Calculated properties

tetragonal garnet CaGeO₃, Niᵢ by r2SCAN, against HSE06's band edges -> defect's donor level, below the conduction-band bottom 1.18 eV, defect's deepest level, from the nearer band edge 2.01 eV
(010)-oriented Al₅Si₁₈C₂₀PN₄ surface [No. 6] by r2SCAN -> ionization energy 5.00 eV
Li2Pd2In [R-3m] by r2SCAN+rVV10 -> net moment 0.00 μB/atom
K₂WO₄ [No. 12], start: r²SCAN by GW (G0W0 from r2SCAN) -> computed band gap 7.33 eV